We ran r2SCAN+U on triclinic VWO5 (P-1) and found that its average volume per atom is 11.0 Å3/atom.
We ran r²SCAN on cubic Ta7W (Im-3m) and found that its formation enthalpy is -0.01 eV per atom.
When monoclinic NaMoF4 (P2_1/c) is calculated with HSE, the computed min. direct gap is 3.91 eV.
When the rhombohedral Ni3Be4Si2 (11-20) surface (R3m) (spin-unpolarized) is calculated with GGA-PBEsol, the γ_surf is 2.06 J/m^2.
We ran r2SCAN+rVV10 on cubic Ba2Sn (Fm-3m) and found that its magnetic moment per atom is 0.00 μB/atom.
We ran BSE on r2SCAN on tetragonal BaMg(O2)2 (P4/mmm) and found that its O K-edge XLD is 15.47 Mb and its Bethe-Salpeter exciton binding energy Eb of the first O 1s absorption peak is 3.2 eV.
When CrRh3O6 (Pc) is calculated with Boltzmann equation in r2SCAN (remark: without scattering by spins), the κL,max/κL,min at 300 K (r2SCAN, BTE) is 1.22, the r2SCAN BTE phonon thermal conductivity κph in the direction of poorest heat conduction at 300 K is 45.88 W/(m K) and the lattice thermal conductivity (κxx + κyy + κzz)/3 at 300 K in r2SCAN is 51.7 W/(m K).
When rhombohedral KLuMg6S8 (R-3m) is calculated with r²SCAN, the theoretical density is 2.75 g cm⁻³, the ΔE vs. competing phases is 32 meV per atom and the cohesive energy of the solid is 4.19 eV per atom.